Calculated properties

compound & case & theory & remark & harmonic wavenumber (intensity-weighted mean) [cm-1] & harmonic wavenumber with D in place of H [cm-1] \\
\hline
low-cristobalite SiO₂(101) (single-silanol coverage: 4.9 nm⁻²) & band of the umbrella of CH3 bonded to N (mixed with the antisymmetric deformation of CH3 bonded to Si; 2 modes per cell) at the reacting site after the step O-H* + SiMe2(NMe2)2 → O-SiMe2(NMe2)* + HNMe2, 1.6 nm² supercell & r²SCAN+rVV10 & such values missed their lab check in r2SCAN+rVV10; the product may have lower forms & 1454 & 1104 \\
otherwise H-passivated Si(001)-(2×1) surface & band of the Si-Cl stretch of Cl bonded to Si (2 modes per cell) at the reacting site after the step SiH2Cl2(g) → SiH2Cl* + Cl* (at the two atoms of one dimer (bare Si and bare Sn)), 2.4 nm² supercell & r²SCAN+rVV10 & the product may have lower forms & 534 & 522 \\